Compound  Method  Interface energy [J/m²]
Ni2Si/InP(110) metal-semiconductor junction  r2SCAN  1.31